{"compound": "ZrMoP", "space_group": "P-62m", "method": "AM05", "formation energy [eV per atom]": -1.10}
{"compound": "GaBP₂", "space_group": "P3m1", "method": "PET-OMAD-S (machine-learned potential)", "formation energy [eV per atom]": -0.16}
{"compound": "PtRu₂Y₃", "space_group": "P4/mmm", "method": "HSE06", "remark": "doubtful: it includes the strain energy of another functional's geometry", "formation energy [eV per atom]": -0.79}
{"compound": "Na₂RbLiSe₂", "space_group": "P4mm", "method": "r²SCAN", "formation energy [eV per atom]": -1.17}
{"compound": "CoPdSi2", "space_group": "Pmc21", "method": "r²SCAN", "formation energy [eV per atom]": -0.48}
{"compound": "Sn₄Ca₂Se₅S", "space_group": "Cmmm", "method": "rev-vdW-DF2", "formation energy [eV per atom]": -1.03}
{"compound": "Al₆AgIrTi", "space_group": "P4mm", "method": "SCAN", "remark": "doubtful: it includes the strain energy of another functional's geometry", "formation energy [eV per atom]": -0.26}
{"compound": "SrNi2B2N", "space_group": "I4/mmm", "method": "TM", "formation energy [eV per atom]": -0.56}
{"compound": "AlTa₂TiC₂", "space_group": "P6₃/mmc", "method": "PET-MAD-S 1.6 (machine-learned potential)", "formation energy [eV per atom]": -0.79}
{"compound": "CaYIr4", "space_group": "F-43m", "method": "LDA", "remark": "doubtful: it includes the strain energy of another functional's geometry", "formation energy [eV per atom]": -0.64}
{"compound": "In₂CdSiAs₄", "space_group": "I4̄2m", "method": "PBEsol", "formation energy [eV per atom]": -0.14}
{"compound": "HfRb₂Cl₄Br₂", "space_group": "I4/mmm", "method": "r²SCAN+rVV10+SOC", "remark": "doubtful: it includes the strain energy of another functional's geometry", "formation energy [eV per atom]": -2.26}
{"compound": "Sc3Al2N5", "space_group": "C2/m", "method": "r²SCAN", "formation energy [eV per atom]": -1.79}
{"compound": "W6Al2GaC3", "space_group": "Cm", "method": "PBEsol", "formation energy [eV per atom]": 0.00}
{"compound": "indium(II) selenide", "space_group": "Pnnm", "method": "r²SCAN", "formation energy [eV per atom]": -0.64, "measured": "InSe (phase not stated): formation enthalpy = -120 kJ/mol"}
{"compound": "ZnTiZrN", "space_group": "P2/m", "method": "PBEsol", "formation energy [eV per atom]": -1.05}
{"compound": "Hg3ZnSe3Te", "space_group": "Pm", "method": "PET-OMat-S (machine-learned potential)", "formation energy [eV per atom]": -0.29}
{"compound": "Sn₂AuCo", "space_group": "P3̄m1", "method": "rMS-RPBEl", "remark": "doubtful: it includes the strain energy of another functional's geometry", "formation energy [eV per atom]": -0.17}
{"compound": "AlZn₂AgLa", "space_group": "Imm2", "method": "MACE-MPA-0 (machine-learned potential)", "formation energy [eV per atom]": -0.34}
{"compound": "CuB2O4", "space_group": "C2/c", "method": "HSE06", "remark": "not the ground state", "formation energy [eV per atom]": -1.97}
{"compound": "ZnNiAuHf", "space_group": "F4̄3m", "method": "r²SCAN", "formation energy [eV per atom]": -0.36}
{"compound": "AlB2-type scandium diboride", "method": "RPA@r²SCAN", "formation energy [eV per atom]": -0.88, "measured": "formation enthalpy = -63.3 kcal/mol (298 K)"}
{"compound": "AlPO₂S₂", "space_group": "P1", "method": "HSE06", "formation energy [eV per atom]": -1.67}
{"compound": "Cd₄Hg₂SeTe₅", "space_group": "P3m1", "method": "SOGGA", "formation energy [eV per atom]": -0.26}
{"compound": "Au2AgSi", "space_group": "R-3m", "method": "HSE06", "formation energy [eV per atom]": 0.12}
{"compound": "Mg4CdZnSe6", "space_group": "P2/m", "method": "r²SCAN", "formation energy [eV per atom]": -1.15}
{"compound": "ScRuZn2", "space_group": "I4/mmm", "method": "r²SCAN", "formation energy [eV per atom]": -0.44}
{"compound": "PtZrGe₂", "space_group": "P4/nmm", "method": "r²SCAN+rVV10", "formation energy [eV per atom]": -0.68}
{"compound": "VZrN₂", "space_group": "P6̄", "method": "SCAN+rVV10", "remark": "doubtful: it includes the strain energy of another functional's geometry", "formation energy [eV per atom]": -1.43}
{"compound": "Mg2Sb2S4BrCl", "space_group": "Cm", "method": "SCAN", "formation energy [eV per atom]": -1.10}
{"compound": "Al₂NiRuTi₂", "space_group": "P6̄m2", "method": "OFR2", "formation energy [eV per atom]": -0.51}
{"compound": "SnHfNb2S8", "space_group": "P2/m", "method": "r²SCAN+D3(BJ)", "formation energy [eV per atom]": -1.18}